Pb2STe (R3m)
functional: DFT-r2SCAN
remark: doubtful
electron effective mass: 0.16 m_e

Cs₂YScSe₄ (No. 164)
functional: rSCAN
electron effective mass: 0.65 m_e

BaCaGeS4 (P21/m), -3% uniaxial strain along [100], other dimensions held
functional: DFT-PBEsol
electron effective mass: 0.70 m_e

Li₂Lu₂Pd₂SnSi (No. 160)
functional: DFT (LDA)
electron effective mass: 0.43 m_e

stannite Cu2CdSiTe4 (I-42m), -1.2% biaxial strain in the (110) plane
functional: DFT-HSE06
electron effective mass: 0.21 m_e

PbH₃F₂NOS (No. 2), under an applied pressure of 0.5 GPa
functional: rVV10
electron effective mass: 0.70 m_e

Rb₂CuRhF₆ (No. 225)
functional: TASK
electron effective mass: 1.25 m_e

GeSnO₄ (No. 5)
functional: DFT (LDA)
electron effective mass: 0.48 m_e

C₁₄H₁₈Br₂At₂N₂ (No. 2), under an applied pressure of 3 GPa
functional: DFT-HSE06
remark: doubtful: the cell isn't fully relaxed
electron effective mass: 4.08 m_e

tetragonal scheelite BiVO₄ (No. 88), under biaxial strain of +1.6% in the (001) plane, other dimensions fixed
functional: WC
electron effective mass: 1.09 m_e

C₂₀H₈S₂ (No. 14), under an applied pressure of 4.5 GPa
functional: r2SCAN+D3(BJ)-ATM
electron effective mass: 2.65 m_e

Sc₂TaNbO₈ (No. 30)
functional: DFT-r2SCAN
electron effective mass: 1.57 m_e